Computed values

CoGe2 (I4/mmm) by r²SCAN (remark: doubtful: it includes the strain energy of another functional's geometry) => formation enthalpy 0.36 eV per atom